Computed values

| Formula | Space group | Theory | Theoretical band gap [eV] |
|---|---|---|---|
| Ca4CuO5 | I4/m | HSE | 2.34 |